compound; symmetry; system; functional; result
Ca3Pt4Ga2; C2/m; (010) surface, 6.4 Å film; r²SCAN; WF 3.74 eV
Ca4Bi6O13; Pm; Na substituting for Ca, 1 in 8; MACE-MPA-0 (machine-learned potential); ΔE_sub 3.50 eV